Computed values

Sb_{Ge}–v_{Ge} in rutile germania (charge -2, spin 1/2, about C1 symmetry, nucleus: Sb with 6 O at 1.86 to 2.04 Å, part of the defect, 4.44 Å from the atom with the most spin) was studied in hybrid DFT (HSE06) (remark: the isotropic part lacks core polarization), where its principal component of the ¹²¹Sb hyperfine A tensor with the lowest absolute value equals -3.11 MHz, its principal component of the ¹²¹Sb hyperfine A tensor with the middle absolute value equals -3.58 MHz and its largest-magnitude principal value of the ¹²¹Sb hyperfine tensor equals -3.77 MHz.